First-principles data

the reaction SiF3* → SiF2* + F* on Ir(211)
functional: harmonic transition-state theory on optB88-vdW//rev-vdW-DF2
remark: the same calculation in rev-vdW-DF2 missed its lab check on barriers
log10 of the forward rate constant in s⁻¹ (200 °C): 1.1
log10 of the forward rate constant in s⁻¹ (300 °C): 3.0
log10 of the forward rate constant in s⁻¹ (400 °C): 4.4
log10 of the backward rate constant in s⁻¹ (300 °C, per site at unit coverages): 7.1

the reaction CNC(CH2)NC* → CH2CNC* + CN* on Ru(0001) precovered with 3.9 N per nm², 1.02 nm² cell
functional: harmonic transition-state theory on r2SCAN+rVV10//rev-vdW-DF2
remark: the same calculation in rev-vdW-DF2 missed its lab check on clean surfaces' barriers; the layer rearranges into a higher form than its reference, and a lower one may exist; the search may have missed a lower arrangement of the layer
log10 of the forward rate constant in s⁻¹ (200 °C): 1.8
log10 of the forward rate constant in s⁻¹ (300 °C): 3.9
log10 of the forward rate constant in s⁻¹ (400 °C): 5.4
log10 of the backward rate constant in s⁻¹ (300 °C, per site at unit coverages): 3.6